Calculations on ordered Sn0.4Ge0.6 in R-3m (ε_biax = -0.8% in the (0001) plane) with DFT (PBE) yield a mean density of states in a window of roughly ±0.2 eV centred on EF of 0.068 states/eV per atom, an energy difference ΔE with respect to the unstrained lattice of 1.461 meV/atom and a direction-averaged in-plane stress σip (positive for tension) of -0.915 GPa.
With DFT (LDA), we obtain for SrNbO2Se in P4/mmm a mean density of states in a window of roughly ±0.2 eV centred on EF of 0.306 states/eV per atom.
With rev-vdW-DF2, we obtain for WAs2 in I4/mmm a mean density of states in a window of roughly ±0.2 eV centred on EF of 0.740 states/eV per atom and an average electron speed at the Fermi level of 4.982 10⁵ m/s.
Calculations on V3FeSi4 in R3 (on the lattice of Mn3FeSi4) with DFT (LDA) yield a mean density of states in a window of roughly ±0.2 eV centred on EF of 0.583 states/eV per atom.
With GFN1-xTB (tight binding), we obtain for ordered Si0.5Ge0.5 in P6_3/mmc a mean density of states in a window of roughly ±0.2 eV centred on EF of 0.496 states/eV per atom, an average electron speed at the Fermi level of 6.302 10⁵ m/s and a relative energy E_rel (reference: P3m1 structure) of 368.8 meV/atom.
With DFT (PBEsol), we obtain for Cr4AlPbC2 in P-6m2 (with the lattice vectors of Cr4AlGeC2) a mean density of states in a window of roughly ±0.2 eV centred on EF of 0.854 states/eV per atom, a spin polarisation of the electronic states near the Fermi level of 1.40 % and a maximum site-projected spin moment of 0.374 μB.
With DFT (PBE), we obtain for VNbTa2Si2 in Amm2 (pressure: 6 GPa) a mean density of states in a window of roughly ±0.2 eV centred on EF of 0.557 states/eV per atom.
Calculations on Li2PdGa in F-43m with DFT (PBE) yield a mean density of states in a window of roughly ±0.2 eV centred on EF of 0.371 states/eV per atom and an average electron speed at the Fermi level of 8.413 10⁵ m/s.